DFT results

hcp sodium, geometry optimized at the r²SCAN level by r2SCAN + Boltzmann transport with a constant mean free path (remark: not checked against measurements) => [ρ(B) − ρ(0)]/ρ(0) (orbital, B ⊥ J, mean of three axes, Bλ = 100 T nm) 0.00 %, [ρ(B) − ρ(0)]/ρ(0) (orbital, B ⊥ J, mean of three axes, Bλ = 1000 T nm) 0.002 %, orbital magnetoresistance with field parallel to current (average of three axes, B times mean free path = 100 T nm) 0.00 %, orbital magnetoresistance with field parallel to current (average of three axes, B times mean free path = 1000 T nm) 0.001 %